First-principles data

DFT (PBE) predicts that Hg2 S1 Se1 (space group P3m1) has a compression modulus of 45 GPa.

PET-OMat-S+D3(BJ) (machine-learned potential) gives As1 Ga2 P1 (space group Cm) a compression modulus of 74 GPa.

DFT (PBE) gives Mg1 Pb2 Se1 Te2 (space group P-3m1) (at the lattice parameters of Pb2CdSeTe2) a compression modulus of 40 GPa.

SevenNet-0 (machine-learned potential) gives Cs2LiFeF6 (space group P-3m1) a compression modulus of 22 GPa.

PET-MAD-S 1.6+D3(BJ) (machine-learned potential) gives wurtzite cadmium telluride (space group P63mc) a compression modulus of 40 GPa. Experimentally, CdTe (cubic ZnS type, F-43m) has a bulk modulus of 42 GPa (mean cation polyhedral modulus, equals crystal's by symmetry).

MACE-MPA-0+D3(BJ) (machine-learned potential) predicts that H1 I1 La2 Se2 (space group Pmm2) has a compression modulus of 46 GPa.

MACE-MPA-0 (machine-learned potential) gives Ni1 Pb1 S2 (space group P-3m1) (remark: doubtful: it relaxed to a cell whose proportions differ from the given one's by over 8%) a compression modulus of 67 GPa.

MACE-MPA-0 (machine-learned potential) gives As4 Cd1 Mg4 Pd1 (space group Pm) a compression modulus of 56 GPa.

DFT (PBEsol) predicts that Cd1 Hg1 S1 Te1 (space group R3m) has a compression modulus of 48 GPa.

PET-MAD-S 1.6 (machine-learned potential) predicts that Te4 W1 Zr1 (space group Pc) has a compression modulus of 72 GPa.

DFT (PBEsol) gives L12 Pt3Cd a compression modulus of 225 GPa.

DFT (PBEsol) predicts that LiMgAgSn (space group F-43m) has a compression modulus of 59 GPa.

DFT (PBEsol) gives B2 WMo a compression modulus of 304 GPa.

PET-OMat-S (machine-learned potential) gives Al2 Ga3 In1 N6 (space group Cm) a compression modulus of 164 GPa.

SevenNet-0 (machine-learned potential) gives Al1 Ga1 In1 P3 (space group Cm) a compression modulus of 73 GPa.

PET-MAD-S 1.6 (machine-learned potential) gives As3 Mo1 Ta1 (space group C2/m) a compression modulus of 108 GPa.

DFT (PBEsol) gives As1 Ca2 K2 Sb1 (space group P4mm) a compression modulus of 21 GPa.

PET-OMAD-S (machine-learned potential) gives Ge9 Sn1 (space group R3m) a compression modulus of 59 GPa.

DFT (PBE) gives L12 Pt3Pb (space group Pm-3m) a compression modulus of 173 GPa.

DFT (r2SCAN) gives TiNiSi (space group F-43m) a compression modulus of 171 GPa.

PET-OMat-S (machine-learned potential) gives Fe3 Lu2 Si5 (space group Ibam) a compression modulus of 158 GPa.

SevenNet-0+D3(BJ) (machine-learned potential) predicts that KLiBi2O6 (space group R3) has a compression modulus of 85 GPa.

DFT (PBE) gives Ni3 Sb1 (space group Pm-3m) a compression modulus of 162 GPa.

rigid-ion Morse (force field) predicts that Ca1 O6 Zn5 (space group P31m) has a compression modulus of 133 GPa.

PET-OMAD-S (machine-learned potential) gives Al1 As3 Ga3 Sb1 (space group Cm) a compression modulus of 60 GPa.

DFT (PBEsol) gives As1 Ga1 In1 Sb1 (space group Pmm2) a compression modulus of 53 GPa.

PET-OMAD-S (machine-learned potential) gives α′-Ag3In (space group Pm-3m) a compression modulus of 94 GPa.

SevenNet-0 (machine-learned potential) predicts that Mn1 S2 Zn1 (space group R3m) (remark: not the ground state) has a compression modulus of 64 GPa.

SevenNet-0 (machine-learned potential) gives O2 Sc2 Se1 (space group I-4m2) a compression modulus of 113 GPa.

DFT (PBEsol) predicts that GeSi2N4 (space group Pm) has a compression modulus of 221 GPa.

PET-MAD-S 1.6 (machine-learned potential) gives Cd1 P2 Pb1 (space group R3m) a compression modulus of 54 GPa.

DFT (PBE) gives Na1 Sb1 Te2 (space group R-3m) a compression modulus of 28 GPa.